Simulation summary

According to HSE06-D3(BJ)//r²SCAN+rVV10, the reaction O-H* + HfCl4 → O-HfCl3* + HCl at a full inhibitor layer of butanethiol (bound by BuSH + OH* → C4H9S* + H2O; 3.8 per nm²) on (-111) facet of monoclinic HfO<sub>2</sub> bearing 2.3 terminal and 2.3 bridging hydroxyl (OH) groups per square nanometer (1.31 nm² periodic slab model) (remark: not checked against measurements; from a constrained structure, not a true saddle; the true top may be higher) has a transition-state energy relative to the separated reactants of 0.39 eV, an activation barrier relative to the adsorbed state of 1.72 eV and a shift of the transition-state energy by the inhibitor, inhibited less uninhibited surface, each at its best site of 3.05 eV. According to rev-vdW-DF2//r²SCAN+rVV10, the reaction O-[C10H23Si]* + MoO2Cl2 → O-MoOCl2(O[C10H23Si])* at a full inhibitor layer of (dimethylamino)dimethyl(octyl)silane (bound by SiMe2(nOct)(NMe2) + H* → SiC10H23* + C2H7N; 2.8 per nm²), less one molecule per cell, on a-SiO<sub>2</sub> (4.1 OH/nm²) (1.45 nm² periodic slab model) (remark: not checked against measurements; one patch of a glass that a learned potential made; the reference layer relaxed to a lower form; the slab has a lower form) has a transition-state energy relative to the separated reactants of 1.24 eV, an activation barrier relative to the adsorbed state of 1.73 eV and an energy change of reaction from isolated reactants to adsorbed products of -0.13 eV.